Simulation summary

Compound & Space group & System & Functional & Result \\
\hline
Lu4HfN4 & I4/m & - & r2SCAN meta-GGA & volume 14 Å³/atom \\
BaMnRhP2 & I-4m2 & Fe substituting for Mn, 1 in 5 & DFT (PBEsol) & density of states within about 0.4 eV of the Fermi level 0.527 states/eV per atom \\